Calculated properties

Formula; Space group; System; Functional; Remark; Result
tetragonal La2BiAs; P4/mmm; -; HSEsol; -; density of states within about 0.2 eV of the Fermi energy 0.057 states/eV per atom
triclinic BaSc2Te4O12; P-1; -1.2% [100] uniaxial strain; sX-LDA; -; "calculated min. direct gap 4.615 eV; median energy of optical transitions 8.513 eV"
rhombohedral Al3S2; R-3m; -; MACE-MPA-0 (machine-learned potential); -; "c44 24.24 GPa; Poisson's ratio (Hill) 0.195"
tetragonal ScIrCoB2; I-4m2; -; MACE-MPA-0 (machine-learned potential); -; mean atomic volume 11.2 Å^3/atom
SrAu2P2; I4/mmm; -; HSE; without LO-TO splitting; top zone-centre optical mode 400 cm⁻¹
V10MnCuSi4; I-42m; -; BEEF-vdW; -; mean atomic volume 12.7 Å^3/atom
trigonal Hf4PtSe6Te4; P3m1; -; r²SCAN+rVV10; -; ΔE_f -1.14 eV/atom
rhombohedral Si7Ge2Sn5; R3m; -; MS1; doubtful: it includes the strain energy of another functional's geometry; ΔE_f 0.17 eV/atom
tetragonal NiIn4; I41/a; -; PET-OMat-S (machine-learned potential); -; "Voigt–Reuss–Hill shear modulus 17.74 GPa; E_VRH 47.54 GPa; c11 92.60 GPa; c12 29.14 GPa; c13 28.26 GPa; c33 88.50 GPa"
orthorhombic Sr4In3Al; Pmm2; +3.6% shear deformation between [100] and [001]; MACE-MPA-0 (machine-learned potential); -; "E_strain 1.420 meV per atom; shear stress 0.362 GPa"
tetragonal Fe5Ga2Si; I4/mmm; (001) in-plane biaxial strain of -1.5%; SevenNet-0 (machine-learned potential); -; "E_strain 1.297 meV per atom; direction-averaged in-plane stress σ_ip (positive for tension) -0.675 GPa"
PtTa2S2Se4; P3m1; -; rev-vdW-DF2; -; ΔE_f -0.50 eV/atom
orthorhombic Mg3HfTi2Ag6; Cmmm; -1% [100] uniaxial strain; MACE-MPA-0 (machine-learned potential); doubtful: it relaxed to a cell whose proportions differ from the given one's by over 8%; "E_strain 0.371 meV per atom; uniaxial normal stress (compression negative) -0.648 GPa"
monoclinic Cs2BaZn2S4; C2/m; -; PBEsol+U; -; electron band mass 0.30 m_0
Al3SiCP2N; Pm; Pm order with 46% unlike pairs; r²SCAN; -; mean atomic volume 14.6 Å^3/atom
tetragonal Au2ZnO4; I41/a; -; r²SCAN; doubtful; ΔE_f -0.59 eV/atom
Ruddlesden–Popper Sr3V2O7; I4/mmm; +3.6% uniaxial strain along [100], other dimensions held; GGA-PBEsol; -; "density of states within about 0.4 eV of the Fermi energy 0.331 states/eV per atom; spin polarisation of the electronic states near the Fermi level 4.05 %; maximum spin magnetic moment on a single atom 0.082 μ_B"
tetragonal carbon disulfide (CS2); P42/mnm; at p = 1.5 GPa; r²SCAN+D3(BJ); -; "Voigt–Reuss–Hill shear modulus 3.59 GPa; E_VRH 9.95 GPa; c11 15.82 GPa; c12 15.00 GPa; c13 12.01 GPa"
tetragonal MgTaCo4Ga2; P4/mmm; +2.25% [110] uniaxial strain; revTPSS; -; "density of states within about 0.2 eV of the Fermi energy 0.492 states/eV per atom; spin polarisation of the electronic states near the Fermi level 63.16 %; maximum spin magnetic moment on a single atom 0.383 μ_B"
tetragonal Pd2Ge; I4/mmm; -; GGA-PBEsol; -; "longitudinal sound velocity v_l (polycrystalline) 4.656 km/s; speed of sound (shear waves, polycrystal) 1.968 km/s; Debye temperature from elastic constants 262.0 K"
tetragonal Zr5Ni2Rh; P-4m2; -; GAM; -; density of states within about 0.2 eV of the Fermi energy 1.026 states/eV per atom
hexagonal indium antimonide (InSb); P63/mmc; at p = 1 GPa; WC; doubtful; Fermi-surface average of v_F 8.811 10⁵ m/s
monoclinic Ti3S5; C2/c; -; r²SCAN; -; "D_calc 3.467 g/cm3; average nearest-neighbor distance 2.389 Å; a-axis lattice constant 11.74 Å; b 5.954 Å; c-axis length 9.005 Å; interaxial angle β in the conventional cell 112.3 degrees"
tetragonal BaSrCo2O6; P4/mmm; relaxed from P4/m; GGA-PBEsol; -; mean atomic volume 11.3 Å^3/atom
Na2PdCl6; R-3; -; rev-vdW-DF2; -; ΔE_f -1.19 eV/atom
CrNi6Al; P4/mmm; on the lattice of CrNi6Sn; MS0; -; magnetic moment per atom 0.63 Bohr magnetons per atom
tetragonal EuLi4P3; P4/mmm; -; r²SCAN; -; lowest q = 0 optical phonon frequency ν_opt (minus sign if imaginary) 90.33 cm⁻¹
cubic Hf2CrMn; Fm-3m; -; GGA-PBEsol; -; "c12 100.5 GPa; c44 54.62 GPa; maximum spin magnetic moment on a single atom 1.842 μ_B; Poisson's ratio (Hill) 0.318; longitudinal sound velocity v_l (polycrystalline) 4.420 km/s; speed of sound (shear waves, polycrystal) 2.282 km/s"
Ca6VSO7; F-43m; -; r²SCAN; -; mean atomic volume 15.2 Å^3/atom
tetragonal La5PSb4; I4/mmm; (001) in-plane biaxial strain of +2.4%; GAM; -; calculated electronic band gap 0.00 eV
CrTeO6; P4/mmm; -; GGA-PBEsol; -; density of states within about 0.2 eV of the Fermi energy 0.291 states/eV per atom
SO2; P42/mnm; -; rev-vdW-DF2; -; K_0 139 GPa